compound	case	functional	mean distance from Be to 4 As neighbours (for the defect's Be, 64-site cell, one k-point) [Å]	mean distance from Si to 4 As neighbours (for the defect's Si, 64-site cell, one k-point) [Å]	net spin moment [μB]
GaAs (gallium(III) arsenide)	substitutional beryllium on the gallium site paired with substitutional silicon on the gallium site, Cs-symmetric defect, net charge 0	r2SCAN	2.304	2.403	0